Computed values

Q: What does r²SCAN+U give for La3 Ni1 O8 Sr1 Zn1 (space group #8)?
A: The calculated energy gap is 1.45 eV.

Task: estimate the PBE result for Sc2H (space group P3m1).
Answer: calculated energy gap 0.00 eV